First-principles data

## tetragonal Al₂SbAs (P4̄m2, No. 115), Cl dopant on an As site (ClAs), chemically ordered alloy
HSE06 hybrid DFT results
highest stable charge state: 2 e
lowest stable charge state q: 0.00 e

## a-In-Ga-O (cation ratio In:Ga = 2:1), O atom (neighbours Ga at 2.02 Å (which has 5 O), Ga at 2.02 Å (5 O), In at 2.11 Å (5 O), In at 2.36 Å (6 O); 3.03 Å from the defect) at an O vacancy (charge 0; the missing O was bonded to 2 In and 2 Ga; nearest metals In at 1.8 Å, Ga at 1.8 Å, In at 2.1 Å, Ga at 2.3 Å and Ga at 3.7 Å)
HSE06 ΔSCF on r2SCAN geometries results
remark: not checked against measurements; a learned potential made the glass
O 1s core-level binding energy shift relative to the O average in the defect-free film: -0.12 eV